First-principles data

compound	system	functional	remark	energy of co-adsorption of both molecules prior to reaction (exothermic negative) [eV]
amorphous SiO2 with 1.4 free OH per nm²	etch step (*O)3SiF + HF(g) + H2O(g) → (*O)2SiF2 + *OH + H2O(g) (HF breaking the Si-O back bond, with H2O as the proton's relay), at the Si that starts bonded to F at 1.58, O at 1.63, O at 1.63 and O at 1.65 Å, whose 1.65 Å bond breaks, 1.45 nm² cell	HSE06-D3(BJ)//r2SCAN+rVV10 with a ωB97M-V cluster correction	not checked against measurements; one patch of a glass that a learned potential made; one site of one small amorphous model; the surface is metastable, as it has a lower form	-0.99
amorphous Si3N4 surface terminated with 4.3 NH2 and 4.3 NH per nm²	etch step (*N)SiF3 + HF(g) + H2O(g) → *NH + H2O(g) + SiF4(g) (HF breaking the last Si-N back bond, with H2O as the proton's relay; once the site has reacted with 2 HF; the site also has a dative bond to *NH2), attack on the 1.72 Å bond of Si, initially 1.61, 1.61 and 1.63 Å from its three F neighbours and 1.72 and 2.15 Å from its two N neighbours, 1.16 nm² slab cell	rev-vdW-DF2//r2SCAN+rVV10	not checked against measurements; one patch of a glass that a learned potential made; one site of one small amorphous model; the surface is metastable, as it has a lower form	-1.30